Calculated properties

Calculations on the (11-20) alpha-NaAlO2 surface (7.2 Å film) with DFT (PBEsol) yield a CBM depth below vacuum of 2.0 eV. With r2SCAN+rVV10, we obtain for Ta3Nb2WC6 [P-62m] a density of states N(E) averaged over approximately EF ± 0.4 eV of 0.679 states/eV per atom. Calculations on a sheet of PbSnO2 [P4/nmm] (5 layers) with HSE06@PBE yield a calculated direct band gap of 2.249 eV. Calculations on a sheet of NbSeSBr2 [C2/m] (2 layers) with DFT-LDA yield an ionization potential (IP) of 5.7 eV. With PBE+D3(BJ), we obtain for ordered InTe0.25Se0.5S0.25 [Pm] an average electron effective mass of 0.08 m_0. With DFT (PBE), we obtain for a neutral Ge vacancy (site 1 of 5) in Sn2Ge5Si [P3m1] (under -2.4% of biaxial strain in the (0001) plane, 32-atom cell, from the pure elements) (remark: doubtful: it includes the strain energy of another functional's geometry) an E_form of -0.2 eV. Calculations on YMnCo [Imma] with DFT (PBEsol) yield a density of states N(E) averaged over approximately EF ± 0.4 eV of 1.092 states/eV per atom, a spin polarization P close to the Fermi level of -6.21 % and a largest single-site spin moment (m_max) of 2.159 μB. With PET-MAD-S 1.6 (machine-learned potential), we obtain for the neutral S vacancy (V_S) in a sheet of WS2 (36-atom cell, W-rich) an E_form of 1.7 eV.